According to ωB97M-V//r2SCAN+rVV10, the reaction O-H* + Si(nPr)Cl3 → O-Si(nPr)Cl2* + HCl (first ligand exchange) on α-cristobalite SiO2(101) with 4.9 Q3 silanols (single Si-OH) per nm² (surface supercell of 1.63 nm²) (remark: r2SCAN+rVV10 missed its lab check on barriers; a higher saddle may lie on the way) has an activation barrier (from the adsorbed state) of 0.82 eV, a transition-state energy (relative to the separated reactants) of 0.18 eV, a reverse barrier (from the adsorbed products) of 1.17 eV and an overall barrier (largest rise from any state to a later one, desorption included) of 0.82 eV.
At the ωB97M-V//r2SCAN+rVV10 level, the reaction Si-H* + SiMe3(NMe2) → Si-SiMe3* + HNMe2 (SiMe3(NMe2) = (dimethylamino)trimethylsilane) on (NH2 + H)/Si(100)-(2×1) (1 NH2 and 1 H per dimer, all NH2 on the same side of the row) (supercell area of 1.18 nm²) (remark: r2SCAN+rVV10 missed its lab check on barriers; a higher saddle may lie on the way; the saddle covers only part of the step) shows an activation barrier (from the adsorbed state) of 1.44 eV and a transition-state energy (relative to the separated reactants) of 0.82 eV.